Computed values

| Crystal | Space group | System | Theory | Result | experimental value |
|---|---|---|---|---|---|
| AlN | - | oxygen atom occupying a nitrogen lattice site, 1 out of 18 | GGA-PBE | calculated max. energy gap near EF 3.517 eV; calculated HOMO-LUMO gap 0.000 eV | undoped AlN (wurtzite, P63mc): band gap 6.2 eV (298 K) |
| MnFeAl2F10 | C2/m, #12 | - | GGA-PBE | arithmetic mean of the Voigt and Reuss shear moduli 41.15 GPa; aggregate Young's modulus Y (VRH) 108.0 GPa; highest phonon frequency at q = 0 for the cell used in the calculation 686.1 cm^-1; maximum spin magnetic moment on a single atom 4.098 Bohr magnetons | - |